Crystal  Space group  Case  Theory  Calculated band gap [eV]
Nb3WSi2C6  P3m1  +1.5% shear strain between [11-20] and [0001]  r²SCAN  0.00
GaCdBi2  Fm-3m  -  HSE  0.00
Zr8In4Cd3Ga  I4/mmm, No. 139  -1.5% strain applied along the [001] axis  rMS-RPBEl  0.00
Te2O3F2  P-1  +3.6% uniaxial strain along [100]  PBEsol+D3(BJ)  3.30